PBE0-D3(BJ)//ωB97X-D3(BJ) run on gas-phase dissociative ionization e⁻ + n-C3F7OCF=CF2 → CF3CFCF2OCFCF2 + F⁺ + 2 e⁻, parent molecule: perfluoro(propyl vinyl ether) finished: reaction threshold energy from thermochemistry at 0 K = 22.22 eV
CCSD(T)//ωB97X-D3(BJ) run on the gas-phase dissociative ionization e⁻ + SeEtF → SeF⁺ + C2H5 + 2 e⁻ (remark: not checked against measurements) finished: reaction threshold energy from thermochemistry at 0 K = 12.47 eV
r2SCAN-D4//ωB97X-D3(BJ) run on ionizing collision of an electron with a free InOBr molecule producing InO + Br⁺ + 2e (remark: not checked against measurements) finished: reaction threshold energy from thermochemistry at 0 K = 14.70 eV
B2GP-PLYP-D3(BJ)//ωB97X-D3(BJ) run on gas-phase dissociative ionization e⁻ + HfMeCl → HfCl⁺ + CH3 + 2 e⁻ (remark: not checked against measurements) finished: reaction threshold energy from thermochemistry at 0 K = 10.03 eV
CCSD(T)//ωB97X-D3(BJ) run on gas-phase dissociative electron attachment e⁻ + ZnEt(OH) → Zn(OH)⁻ + C2H5 (remark: not checked against measurements) finished: reaction threshold energy from thermochemistry at 0 K = 1.55 eV
CCSD(T)//ωB97X-D3(BJ) run on ionizing collision of an electron with a free TeH(SH) molecule producing Te(SH) + H⁺ + 2e (remark: not checked against measurements) finished: reaction threshold energy from thermochemistry at 0 K = 16.18 eV
r2SCAN-D4//ωB97X-D3(BJ) run on the gas-phase dissociative electron attachment e⁻ + CHFCl → CHCl⁻ + F (remark: not checked against measurements) finished: reaction threshold energy from thermochemistry at 0 K = 3.69 eV
B2GP-PLYP-D3(BJ)//ωB97X-D3(BJ) run on the gas-phase dissociative electron attachment e⁻ + Ge(CH2tBu)Cl3 → GeCl3⁻ + CH2tBu (remark: not checked against measurements) finished: reaction threshold energy from thermochemistry at 0 K = -0.49 eV